Computed values

Task: estimate the PBEsol on r2SCAN geometries result for Be at an Cu site in a-Cu₅₀Ta₅₀ (mean over sites) (remark: not checked against measurements; a learned potential made the glass; only 2 sites gave a value; sites were chosen for an easy hop of the host's atom).
Answer: binding energy to a neighboring Cu vacancy (positive = attractive) 0.04 eV and hopping barrier to a neighbouring vacant Cu site 0.74 eV